Crystal; Symmetry; Case; Functional; Remark; Result
amorphous indium gallium zinc oxide with an atomic ratio of In:Ga:Zn = 2:1:1; -; "O atom (bonded to 1 In, 1 Ga and 1 Zn; 3.74 Å from the defect) at an O vacancy holding one H (charge -1; as H on metal; the missing O was bonded to 1 In, 1 Ga and 1 Zn; nearest metals Ga at 1.5 Å, In at 1.8 Å, Zn at 2.1 Å, In at 3.6 Å and In at 3.6 Å)"; LAK on r2SCAN geometries; "such values missed their lab check; a learned potential made the glass; it may ionize in a larger cell; metals trap two of the electrons, and in HSE06 such forms are almost never as stable as charge +1"; ¹⁷O NMR quadrupolar coupling parameter C_Q 3.92 MHz
tellurobismuthite (Bi₂Te₃); -; Ni substituting for Bi; r2SCAN+rVV10 with HSE06 band edges; this method missed its lab check; lowest stable charge state q -1 e
reaction SiCl₄* → SiCl₃* + Cl* on Si-terminated NiSi₂(111) precovered with 3.5 CH₃ per nm²; -; slab area 1.15 × 10⁻¹⁴ cm² per cell; rev-vdW-DF2; the saddle is mainly another motion than the bond's breaking; "Si–Cl distance in the transition state, breaking bond 2.18 Å; absolute value of the transition-state imaginary frequency, frozen slab 34 cm-1; net charge on the adsorbate at the saddle point (Bader partitioning) -0.52 e; zero-point vibrational energy correction to the forward reaction barrier -0.03 eV"
V_W in the near-interface region of amorphous HfO₂ on a WSe₂ monolayer; -; 3.2 Å into monolayer WSe₂ from interface 2, site bonded to 6 Se; HSE06+D3(BJ); one site in one model; "integrated spin density in charge state 0 0.00 μB; shortest Se–Se internuclear distance across the vacancy with defect charge q = 0 3.21 Å"
amorphous indium gallium zinc oxide with an atomic ratio of In:Ga:Zn = 2:2:1; -; O atom (neighbours Ga at 1.85 Å (which has 4 O), Ga at 1.91 Å (5 O), In at 2.27 Å (6 O)), pristine, quenched model 5, 1 eV broadening, energies calibrated against the measured ZnO peak; r2SCAN with a full core hole; "such values missed their lab check; a learned potential made the glass"; "X-ray absorption onset E_onset at the O K edge (0.25 Mb criterion) 532.53 eV; O K-edge XAS centroid (528–548 eV) 538.42 eV; location of the 1st of 4 maxima in the O K-edge absorption cross-section 534.4 eV; O K-edge absorption peak energy (2nd of 4 peaks) 536.4 eV; energy position of peak 3 of 4 in the O K-edge absorption spectrum 540.5 eV; 4th peak energy in O K-XANES (of 4 peaks) 543.6 eV"
NH₃-assisted Si-O hydrolysis step in aqueous etching of SiO₂ (modeled by the Si(OSiH₃)₃-OH cluster); -; with 3 extra explicit water molecules and 1 M etchant, via an associative route; LC-ωPBE-D3(BJ)/SMD//B3LYP-D4; "this method missed its lab check; the change with temperature is unreliable"; common logarithm of the transition-state theory (TST) rate per bond per second in 1 molar etchant at 80 °C 1.7
beta-Ga2O3; C2/m; In on Ga's site next to Mg on Ga's site, charge 0, spin 1/2, on the Ga site with 6 O at a mean 2.00 Å and the Ga site with 6 O at a mean 2.00 Å, about C1 symmetry, nucleus: In with 6 O at 2.08 to 2.20 Å, part of the defect, 4.8 Å from the atom with the most spin; r2SCAN on HSE06 geometries; -; "quadrupolar coupling constant CQ of ¹¹⁵In 124 MHz; ∫(ρ↑ − ρ↓) dV over the atom's Voronoi cell 0.000 electrons"
Ge(100)-(2×1) fully covered by OH–Ge–Ge–H dimers, all oriented the same way within the row; -; etch step (*Ge)2(*GeH)Ge(OH) + HF(g) + HF(g) → (*Ge)(*GeH)GeF(OH) + *GeH + HF(g) (HF breaking the Ge-Ge back bond, with a second HF as the proton's relay), at the Ge (initially O 1.80 Å, Ge 2.44/2.45/2.52 Å) where the 2.44 Å bond breaks, 1.28 nm² cell area; HSE06-D3(BJ)//r2SCAN+rVV10; "r2SCAN+rVV10 missed its lab check on barriers; the relay never takes the proton"; "activation barrier relative to the adsorbed reactants 2.15 eV; E(TS) − E(separated reactants) 0.60 eV; ΔE‡_rev (adsorbed products → TS) 1.04 eV"
amorphous Ga-Zn-O with Ga:Zn = 2:1; -; "Ga atom (bonded to 4 O; 3.30 Å from the defect) at an O vacancy (charge +2; the missing O was bonded to 2 Ga and 1 Zn; nearest metals Zn at 1.7 Å, Ga at 2.2 Å, Ga at 2.6 Å, Ga at 3.1 Å and Zn at 3.1 Å)"; LAK on r2SCAN geometries; "such values missed their lab check; a learned potential made the glass; includes a lasting rearrangement of the glass"; ⁷¹Ga NMR quadrupolar coupling parameter C_Q 19.1 MHz
pre-reaction complex of the gas-phase protolysis Ga(C₂H₅)₃ + CH₃C(O)OH → Ga(CH₃C(O)O)(C₂H₅)₂ + C₂H₆; -; multiplicity = 1; PW6B95-D3(BJ)//ωB97X-D3(BJ); not checked against measurements; H(298 K) − ΣH(free reactants, 298 K) -52.5 kJ/mol
bare rutile GeO2(110); -; etch step CHF3(g) → CHF2 (on 1 O) + F (on 1 Ge) (CHF3 breaking its C-F bond), 1.07 nm² cell; r2SCAN+rVV10; "sensitive to the slab's thickness; charges from the smooth valence density"; "sum of the Bader charges of the atoms from the gas phase at the TS 0.04 e; Σq_Bader (gas-derived atoms, products adsorbed) -0.12 e"
Ni monomer on Ir(110); -; -; transition-state theory on RPBE with PBEsol's prefactor; "the same calculation in r2SCAN+rVV10 missed its lab check on barriers; the prefactor is assumed, and may be tenfold off"; "atomic exchange rate per path, adatom with surface atom, at 25 °C 2.4e-08 s⁻¹; atomic exchange rate per path, adatom with surface atom, at 100 °C 0.00024 s⁻¹; atomic exchange rate per path, adatom with surface atom, at 250 °C 8.7 s⁻¹; atomic exchange rate per path, adatom with surface atom, at 400 °C 2900 s⁻¹"
gaseous Hf(OMe)4(SMe2); -; name: (dimethyl sulfide)tetramethoxohafnium; G0W0@ωB97X-D3(BJ)//ωB97X-D3(BJ); not checked against measurements; "binding energy of occupied level 13 counted down from the HOMO, degenerate levels counted once 15.0 eV; binding energy of occupied level 14 counted down from the HOMO, degenerate levels counted once 15.1 eV; binding energy of occupied level 15 counted down from the HOMO, degenerate levels counted once 15.2 eV; binding energy of occupied level 16 counted down from the HOMO, degenerate levels counted once 15.7 eV; binding energy of occupied level 17 counted down from the HOMO, degenerate levels counted once 19.9 eV; binding energy of occupied level 18 counted down from the HOMO, degenerate levels counted once 21.4 eV"
SiO₂ on Si₀.₇₅Ge₀.₂₅(001) pseudomorphic to Si; -; "Si atom (bonded to 3 Si at 2.34 to 2.44 Å; 2.1 Å from the defect's centre; 4.9 Å into the Si0.75Ge0.25 from the interface) at a Ge vacancy (charge -2; 6.3 Å into the Si0.75Ge0.25 from the interface) in a stack"; r2SCAN ΔSCF on HSE06 geometries; "atoms' shifts narrowly missed their lab check; one small model of the interface; the alloy is an ordered stand-in; the frozen core made Si's shifts 12% too large in test molecules; not converged with the cell's size"; EB(Si 2p, with defect) − EB(Si 2p, same atom without defect) -1.17 eV
InAl₇N₈; Cm, monoclinic; Ba substituting for In, chemically ordered alloy; HSE06 hybrid DFT; not checked against measurements; "zero-phonon energy for electron capture at a centre of charge 0 2.79 eV; structural relaxation energy after a defect of charge 0 captures an electron 0.80 eV; mean phonon energy of the q → q − 1 electron-capture transition with q = 0 65 meV; lower bound on the Huang–Rhys factor S for electron capture in charge state 0 12.2; classical barrier for electron capture by multiphonon emission at a center of charge 0 1.24 eV; emission peak energy for radiative electron capture in charge state 0 1.99 eV"
amorphous In-Ga oxide (In:Ga = 2:1); -; "O atom (neighbours Ga at 2.11 Å (which has 6 O), In at 2.12 Å (5 O), In at 2.18 Å (5 O), In at 2.31 Å (4 O); 3.44 Å from the defect) at an O vacancy holding one H (charge -1; as H on metal; the missing O was bonded to 2 In and 1 Ga; nearest metals In at 1.6 Å, Ga at 1.8 Å, In at 2.2 Å, In at 3.5 Å and In at 3.5 Å)"; r2SCAN meta-GGA; "such values missed their lab check; a learned potential made the glass; it may ionize in a larger cell; metals trap two of the electrons, and in HSE06 such forms are almost never as stable as charge +1"; "¹⁷O NMR quadrupolar coupling parameter C_Q -2.39 MHz; asymmetry parameter η of the electric field gradient tensor 0.82"
N-covered Rh(111) at a coverage of 8.0 N atoms/nm², starting from the clean surface; -; reaction N(g) → N(surface), periodic surface cell, 0.75 nm² in area; RPBE//r2SCAN+rVV10; "r2SCAN+rVV10 missed its lab check; r2SCAN+rVV10's magnetism here may be an artefact"; average reaction energy from zero to this coverage -4.62 eV
diamond cubic Si; Fd-3m; Ag on Si's site next to interstitial H, charge 0, spin 1, about C3v symmetry; PBEsol on HSE06 geometries; not fully relaxed; "integrated spin density summed over all Ag sites 0.22 electrons; integrated spin density summed over all H sites 0.03 electrons; integrated spin density summed over all Si sites 1.75 electrons"
Ru; P63/mmc; B-C pair (interstitial B and interstitial C), 96-site supercell; PBEsol on rescaled r2SCAN geometries; "not checked against measurements; may not be converged with the cell's size; only an order of magnitude, with no vibrational entropy"; "equilibrium log₁₀[c_pair/(c1 c2)] in dilute solution at 100 °C (c1 and c2 for unpaired atoms, all concentrations per host atom) 0.8; equilibrium log₁₀[c_pair/(c1 c2)] in dilute solution at 400 °C (c1 and c2 for unpaired atoms, all concentrations per host atom) 0.6"
TiC; Fm-3m, cubic; Fe substituting for Ti; RPBE on r2SCAN geometries; not checked against measurements; heat of solution of iron (references: bulk Fe and bulk Ti) 3.45 eV
NbN; Fm-3m; in biaxial tension in (111), equal strains in the plane, free along its normal; RPBE; "not checked against measurements; in r2SCAN the structure is unstable, or nearly so, even before it's strained; earlier instabilities weren't tested"; "biaxial σ_ideal (true stress, first peak) 33.5 GPa; biaxial ε_eng at σ_peak 14 %"
the aqueous oxidation of the Ge-Ge bond of GeH(OH)2-GeH3 (a cluster model of germanium) by H2O2 with HF; -; 3 further explicit waters, etchant at 1 mol/L, its parts already together, multistep oxidation; ωB97M-V/SMD//B3LYP-D4; this method missed its lab check; "electronic complexation energy (reactant complex minus separated reactants) -39.2 kJ/mol; TS1 electronic energy relative to infinitely separated reactants (Ge-O bond forming, H transferring) 50.5 kJ/mol; electronic energy of the first intermediate (adduct) relative to the separated reactants -15.9 kJ/mol; electronic energy of transition state 2, where the germanium–fluorine bond forms, relative to infinitely separated reactants 21.0 kJ/mol; ΔE_elec of INT2 (adduct) vs. separated reactants 9.3 kJ/mol; electronic energy of the third transition state relative to the separated reactants (Ge-O forms, Ge-Ge breaks, O-O breaks and 2 H transfers) 61.7 kJ/mol"
hydroxylated wurtzite ZnO(0001) with a bridging OH density of 5.6 × 10¹⁴ cm⁻²; -; "surface O atom (bonded to 2 H and Zn; donating 2 H bonds to O; 0.7 Å above the adsorbate-free surface's top heavy atom) beside intact adsorbed Mo(CO)6, coverage 0.92 × 10¹⁴ cm⁻²"; HSE06 ΔSCF on r2SCAN+rVV10 geometries; "its lab check passed, but had no case like this; the slab has an unscreened polarization field; the slab's own field lowers the top's lines by roughly 0.2 eV against the substrate's; a bond of the surface opens"; "O 1s BE (vs. E_vac of the adsorbate-free surface, one-point calibration to experiment) 536.02 eV; binding energy offset of the oxygen 1s photoemission peak from the substrate's own peak 2.90 eV"
the gas-phase oxidative addition Ir(Me-amd)(CO)2 + CH3CH2I → Ir(Me-amd)(C2H5)I(CO)2; -; Me-amd: N,N'-dimethylacetamidinate; ωB97X-D3(BJ); the path may end in a higher isomer of the product; "d(C–I) of the broken bond in the product 4.83 Å; Mayer bond order of the broken C-I bond in the product 0.14; d(Ir–C) of the new bond in the product 2.11 Å; MBO of the newly formed Ir–C bond in the product 0.82; d(Ir–I) of the new bond in the product 2.73 Å; MBO of the newly formed Ir–I bond in the product 0.65"